SrCuCmS<sub>3</sub> in Cmcm by r2SCAN meta-GGA → size of the Cu NMR quadrupolar coupling C<sub>Q</sub> 7.23 MHz, max. NQR freq. (Cu) 4.01 MHz
VFeRu in P-3m1 by r2SCAN meta-GGA → (ρλ)_max (worst transport axis) 13.1 ×10⁻¹⁶ Ω m², spin polarization of the current 24 %
C<sub>6</sub>H<sub>7</sub>NS in Pc by r²SCAN+rVV10 → electron DOS effective mass 3.0 m0, effective density of states for electrons at T = 300 K 1.3e+20 per cm³, CB1–CB2 separation 0.66 eV, m<sub>h</sub> 4.0 m0, valence band DOS mass 5.9 m0, VB effective density of states at 300 K 3.6e+20 per cm³
Tl<sub>3</sub>Ce<sub>3</sub>PaSe<sub>8</sub> in R-3m by r²SCAN+rVV10 → net spin moment 0.27 μB per atom